{"compound": "Al3GaCo4", "space_group": "Pmmm, No. 47", "method": "DFT (PBEsol)", "bulk modulus [GPa]": 196}
{"compound": "BaAl2S2Se2", "space_group": "Cccm", "method": "DFT-LDA", "remark": "doubtful: it includes the strain energy of another functional's geometry", "formation energy [eV per atom]": -1.44}
{"compound": "CsTlIn2Br4", "space_group": "P2/m", "method": "PET-OMat-S (machine-learned potential)", "shear modulus (Hill average) [GPa]": 5.39, "Young's modulus (Hill average) [GPa]": 14.40, "Poisson's ratio (Hill average)": 0.335, "longitudinal speed of sound in a polycrystal [km/s]": 2.202, "transverse speed of sound in a polycrystal [km/s]": 1.097, "elastic Debye temperature [K]": 106.2}
{"compound": "TaAlO4", "space_group": "C2/m, No. 12", "method": "r2SCAN meta-GGA", "static dielectric constant": 11.1}
{"compound": "LaSnSbO6", "space_group": "P312", "method": "DFT (PBEsol)", "remark": "without LO-TO splitting", "highest zone-center phonon [cm⁻¹]": 647}
{"compound": "MgTi2B6", "space_group": "P6/mmm", "method": "r²SCAN+SOC", "formation energy [eV per atom]": -0.76}
{"compound": "Ge3Si", "space_group": "R3m, No. 160", "method": "PET-OMAD-S (machine-learned potential)", "elastic constant C44 [GPa]": 37.54, "Poisson's ratio (Hill average)": 0.248, "Vickers hardness (empirical estimate) [GPa]": 6.407, "longitudinal speed of sound in a polycrystal [km/s]": 5.217, "transverse speed of sound in a polycrystal [km/s]": 3.021, "elastic Debye temperature [K]": 356.5}
{"compound": "Cs2AgCl", "space_group": "P4/mmm", "method": "HSE06 hybrid DFT", "formation energy [eV per atom]": -0.95}
{"compound": "CuK2RbSe2", "space_group": "I4/mmm, No. 139", "method": "PET-MAD-S 1.6 (machine-learned potential)", "formation energy [eV per atom]": -0.99}
{"compound": "wolframite-type ScTaO4", "space_group": "P2/c", "system": "-3% uniaxial strain along [010]", "method": "AK13", "computed band gap [eV]": 4.49}
{"compound": "RhTa5", "space_group": "P4/mmm, No. 123", "method": "HSE12", "volume [Å³ per atom]": 17.2}
{"compound": "Ni5Fe", "space_group": "P-6m2, No. 187", "method": "DFT-LDA", "magnetic moment [μB per atom]": 0.84}